DFT results

At the r²SCAN+rVV10 with HSE06 band edges level, the P2_1/m ZrTe3(001)/I-42m Cu2CdSnS4(001) interface (remark: this method failed a lab check: a barrier's change between two metals on one substrate) shows a Schottky barrier height for electrons of 0.58 eV and a Schottky barrier height for holes of 0.49 eV. At the r²SCAN+rVV10 with dielectric-dependent hybrid r²SCAN band edges level, F-43m InAs(100)/F-43m GaSb(100), fit 2 (remark: this method missed its lab check) shows a conduction band step from GaSb to InAs of -0.86 eV. Experiment gives the interface of InAs with GaSb a conduction band offset of 0.88 eV (GaSb's edge is the higher, 300 K). At the r²SCAN with HSE06 band edges level, crystalline IrPt/a-ZrO2, interfacial oxygen 4.5 nm⁻² (remark: a learned potential made the glass; doubtful) shows a Schottky barrier height for holes of 2.177 eV. At the r²SCAN level, B in place of Ge or Si at the interface of Ti5Si3(0001) on Si0.5Ge0.5(111) (1.88×10¹⁴ per cm²) (remark: another sort of site lies lower; an idealized interface; this method failed its lab check) shows a ΔSBH for electrons (doped − undoped) of -0.04 eV. According to r²SCAN+rVV10, Pm-3m ScAl3(111) deposited on Cmc2_1 Ge2ON2(100) has a minimum interfacial distance of 1.90 Å and a potential step due to the interface dipole of -2.93 eV. According to r²SCAN+rVV10, the Os(0001)/antifluorite-type Na2O(111) interface has a vertical distance across the interface of 2.94 Å. According to r²SCAN+rVV10 with HSE06 band edges, P6/mmm ScB2(0001) on R-3 CaSnO3(0001) (remark: this method failed a lab check: a barrier's change between two metals on one substrate) has a Schottky barrier height for electrons of -0.57 eV and a Schottky barrier height for holes of 5.37 eV. At the r²SCAN+rVV10 level, the Au(001)/MnP-type PtSi(210) interface shows a reversible work per unit area to separate the interface into two free surfaces of 2.34 J m-2, a W_ad (capped at 2γ_metal) of 2.34 J m-2, a contact angle of 47 deg and a vertical distance across the interface of 1.59 Å.